formula & symmetry & system & method & remark & result & experimental value \\
\hline
monoclinic Zr4Co3Si & #6 & - & r2SCAN & - & asymptotic Curie temperature -330 K & - \\
monoclinic VTeF2 & #13 & - & r2SCAN & - & antiferromagnetic ordering temperature 63 K; mean-field critical temperature 151 K; asymptotic Curie temperature -102 K; spin-wave bandwidth 32 meV; maximum magnon velocity 11 km/s; lowest spin-wave speed c_min 2.6 km/s & - \\
monoclinic Cs3AuSe & #11 & 197Au Mössbauer spectrum & r²SCAN+rVV10 & - & Au quadrupole splitting -3.07 mm/s; electric field gradient V_zz at Au -26.5 ×10²¹ V/m²; electric field gradient asymmetry η at the gold nucleus 0.77 & - \\
monoclinic W2NiPt8 & #12 & - & r2SCAN & - & electric field gradient asymmetry η at the nickel nucleus 0.41 & - \\
tetragonal BaCuTeF & #129 & - & GW (G₀W₀@r²SCAN) & - & theoretical bandgap 2.22 eV & band gap 2.3 eV (P4/nmm, 298 K, bulk) \\
orthorhombic MgPd2PtO6 & #65 & electrons in the conduction band & HSE06 with spin–orbit coupling & - & thermopower S with 1e+18 carriers/cm³ at 600 K 163 μV/K; thermopower S with 1e+19 carriers/cm³ at 600 K -176 μV/K; thermopower S with 1e+20 carriers/cm³ at 600 K -298 μV/K; thermopower S with 1e+21 carriers/cm³ at 600 K -176 μV/K & - \\
tetragonal Mn2FeSi & #139 & - & r²SCAN with spin–orbit coupling & - & magnetocrystalline anisotropy constant -0.69 MJ/m³; magnetocrystalline anisotropy (MCA) -0.070 meV per magnetic atom & - \\
α-gadolinium metaborate & - & - & r²SCAN with spin–orbit coupling & - & Gd orbital magnetic moment (spin quantization axis along [1 0 0.92]) 0.014 μB; m_orb(Gd) for M ∥ c 0.014 μB & - \\
rhombohedral LaY3(BO3)4 & #155 & - & GW (G₀W₀@r²SCAN) & - & theoretical bandgap 7.43 eV & - \\
tetragonal MnPt4Cu3 & #139 & - & r2SCAN & - & electric field gradient V_zz at Pt 7.97 ×10²¹ V/m²; electric field gradient asymmetry η at the platinum nucleus 0.14 & - \\
monoclinic Li3SbO4 (lithium orthoantimonate) & #13 & silicon dopant on an antimony site (SiSb), growth conditions giving the lowest defect formation energy & r²SCAN with HSE06 band edges & - & formation energy (charge +2, Fermi level at VBM) 1.33 eV; formation energy (charge +1, Fermi level at VBM) 0.95 eV & - \\
palmierite-type tribasic barium phosphate & - & sodium dopant on a barium site (NaBa), Wyckoff position 6c at (0, 0, 0.21), growth conditions giving the defect its lowest formation energy & r²SCAN with HSE06 band edges & - & formation energy (charge 0, Fermi level at VBM) 1.18 eV & - \\
monoclinic MnPt2Te6 & #12 & - & r²SCAN+rVV10 & - & electric field gradient V_zz at Pt 5.99 ×10²¹ V/m²; electric field gradient asymmetry η at the platinum nucleus 0.52 & - \\
orthorhombic V6Mn5Co & #71 & - & r²SCAN with spin–orbit coupling & - & magnetocrystalline anisotropy constant 0.021 MJ/m³; magnetocrystalline anisotropy (MCA) 0.0016 meV per magnetic atom & - \\
monoclinic BaPt2Sn2 & #11 & - & r2SCAN & - & C44 26.8 GPa; C25 -6.0 GPa; C35 2.2 GPa & - \\
rhombohedral Cu3VTe3S & #160 & promethium dopant on a copper site (Pm_Cu) & r²SCAN with HSE06 band edges & further charges may be stable; 4f levels left out & ε(+/0) − E_v 0.52 eV; E_c − ε(+/0) 0.53 eV & - \\